According to r2SCAN meta-GGA, the point defect Al_Ti in anatase (TiO2) (remark: this charge state isn't settled) has an on-site magnetic moment of Al in the +2 charge state, integrated over the PAW sphere of 0.00 Bohr magnetons.